Computed values

CdHgSe2 [P-4m2]; MACE-MPA-0 (machine-learned potential); V/N: 31 A^3/atom
ordered GeS0.5Se0.5 [P21/c]; optB88-vdW; reciprocal of the direction-averaged inverse hole effective mass: 0.569 mₑ; isotropic shear modulus μ (Hill approximation): 19.84 GPa; aggregate Young's modulus Y (VRH): 49.61 GPa; maximum zone-centre phonon frequency ω_max of the modelled cell: 276.9 cm⁻¹; ΔE relative to the Pmn21 configuration: -2.231 meV per atom; VRH Poisson's ratio: 0.250
cubic perovskite calcium tin oxide [Pm-3m]; mBJ; calculated bandgap energy: 3.4 eV; vs expt.: CaSnO3 (orthorhombic perovskite, Pnma): band gap 4.4 eV
Hf2SeSF4 [P4/mmm]; GGA-PBE; lattice parameter a: 4.178 Å; unit-cell edge length c: 19.92 Å; mass density: 5.197 g/cc; average nearest-neighbor distance ⟨d_NN⟩: 2.188 Å
YGe2TaO6 [P4/mmm], at 12 GPa; GGA-PBE; lattice parameter a: 4.056 Å; unit-cell edge length c: 8.125 Å; mass density: 6.350 g/cc; average nearest-neighbor distance ⟨d_NN⟩: 2.121 Å; average distance from the Ge site to its 12 nearest neighbors: 2.887 Å
ordered Sn0.5Si0.5O2 [C2], +2% uniaxial strain along [001]; MACE-MPA-0 (machine-learned potential); elastic strain energy: 1.023 meV per atom; uniaxial stress (tension positive): 0.893 GPa
Na2InScF6 [Fm-3m]; GGA-PBEsol; V/N: 18 A^3/atom
HfSn2SiO8 [Pmmm], +2% biaxial strain in the (001) plane; SevenNet-0 (machine-learned potential); V/N: 12 A^3/atom
thortveitite-type copper(II) pyroarsenate; GGA-PBE; magnetic moment per atom: 0.2 Bohr magnetons per atom
Ga3AlAs4 [P3m1], +3.6% uniaxial strain along [0001]; r2SCAN+D3(BJ); calculated bandgap energy: 0.9 eV; vs expt.: Ga0.75Al0.25As (alloy, F-43m): band gap 1.81 eV (film, 300 K, direct, reflectivity)
InY2AlN4 [P3m1], +1% biaxial strain in the (0001) plane; CHGNet 0.3.0 (machine-learned potential); V/N: 16 A^3/atom
Al3As2Sb [P3m1]; PET-OMat-S (machine-learned potential); E_f: -0.3 eV atom⁻¹
IrPdGe [P-62m]; PW91; average DOS within approximately ±0.2 eV of the Fermi level: 0.657 states/eV per atom
TaSi2C3 [P3m1], -0.8% biaxial strain in the (0001) plane; PET-MAD-S 1.6 (machine-learned potential); V/N: 11 A^3/atom
HfPtS4 [P2/m]; HSE06@PBE; calculated bandgap energy: 1.3 eV
SrMgTi2O6 [I-42m]; rigid-ion Morse (force field) (remark: without LO-TO splitting); maximum zone-center phonon frequency (no LO-TO splitting): 871 cm⁻¹